First-principles data

With PBEsol on rescaled r2SCAN geometries, we obtain for I trapped at a vacancy of Al in Ni3Al (space group Pm-3m) (remark: not checked against measurements; run without spin, though r2SCAN would give the crystal moments; the lowest interstitial has a host atom off its site, which may take a high barrier to reach; in the undisturbed crystal it would dissolve less, bind to vacancies much more strongly and perhaps move faster; the small cell strains the interstitial, raising its energy) a log10 of the vacancies per host atom needed to trap half of the I (100 °C) of -89.6, a log10 of the vacancies per host atom needed to trap half of the I (400 °C) of -49.1 and a log10 of the vacancies per host atom needed to trap half of the I (800 °C) of -30.3.
With RPBE on rescaled r2SCAN geometries, we obtain for I bound to the Si vacancy in iridium monosilicide (IrSi) (space group #62) (remark: not checked against measurements; the lowest interstitial has a host atom off its site, which may take a high barrier to reach; the small cell strains the interstitial, raising its energy) a log10 of the vacancies per host atom needed to trap half of the I (100 °C) of -65.6, a log10 of the vacancies per host atom needed to trap half of the I (400 °C) of -36.2 and a log10 of the vacancies per host atom needed to trap half of the I (800 °C) of -22.5.